With DFT (PBEsol), we obtain for Al4AsS3 (I4/mmm) a bulk modulus of 85 GPa.

Calculations on ordered Ta5Mo0.5W0.5 (P-1) with r2SCAN meta-GGA yield a bulk modulus of 214 GPa.

Calculations on lithium calcium bismuth oxide (LiCa2BiO) (P4/mmm) with MACE-MPA-0 (machine-learned potential) yield a bulk modulus of 50 GPa.

Calculations on Hf4AlAsN2 (P-6m2) with PET-MAD-S 1.6 (machine-learned potential) yield a bulk modulus of 155 GPa.

With EAM (force field), we obtain for the Ti-W compound TiW4 (I4/m) a bulk modulus of 246 GPa.

Calculations on rubidium cadmium indium bromide (RbCdInBr6) (P312) with SevenNet-l3i5 (machine-learned potential) yield a bulk modulus of 12 GPa.

Calculations on the Sr-Ni-Al-Ga compound Sr2NiAl2Ga (P-6m2) with BLYP yield a bulk modulus of 43 GPa.

Calculations on potassium thallium indium bromide (K2TlIn3Br6) (C2) with PET-OMat-S (machine-learned potential) yield a bulk modulus of 15 GPa.

With DFT (PBEsol), we obtain for cubic BN a bulk modulus of 387 GPa. As measured, it has a bulk modulus of 369 GPa (cubic).

With DFT (PBEsol), we obtain for ordered PtAl0.25Ga0.75Ge (P-43m) a bulk modulus of 132 GPa.

Calculations on Ag2MgGeTe4 (I-4) with DFT-LDA yield a bulk modulus of 52 GPa.

Calculations on magnesium zinc cadmium oxide (MgZn2Cd4O7) (Imm2) with MACE-MPA-0 (machine-learned potential) yield a bulk modulus of 103 GPa.

Calculations on strontium lanthanum platinum germanide (SrLaPt2Ge6) (Amm2) with PET-OMat-S (machine-learned potential) yield a bulk modulus of 85 GPa.

Calculations on niobium tungsten sulfide (NbWS4) (Amm2) with HSE06+D3(BJ) (remark: doubtful) yield a bulk modulus of 74 GPa.

Calculations on Pb2SBr2 (R-3m) with rVV10 yield a bulk modulus of 26 GPa.

With DFT (PBEsol), we obtain for Ag2CdSiSe2Te2 (Fmm2) a bulk modulus of 52 GPa.